Computed values

crystal & space group & case & method & cell volume per atom [Å^3/atom] \\
\hline
ordered W0.5Mo0.5Se2 & Cm, no. 8 & under 4 GPa & PET-OMAD-S+D3(BJ) (machine-learned potential) & 17.8 \\
Bi2AsS & R-3m & - & LDA & 24.9 \\